Simulation summary

| formula | symmetry | system | theory | result |
|---|---|---|---|---|
| ZrPtS4 | P2/c | - | HSE06+D3 | density 5.324 g/cm³; mean distance to the nearest neighbour 2.417 Å |
| AgInTeSe | #7 | P1 configuration, 50% heteroatomic pairs | HSE | energy relative to the I212121 order 5.172 meV/atom |
| AlN | - | +4.5% shear deformation between [1-100] and [11-20] | TM | energy relative to the unstrained cell 8.094 meV/atom; shear stress 5.544 GPa |
| Cu3AsS2Se2 | #42 | +2.4% biaxial strain in (100), no Poisson relaxation | HSE | density of states within about 0.2 eV of the Fermi level 0.028 states/eV per atom |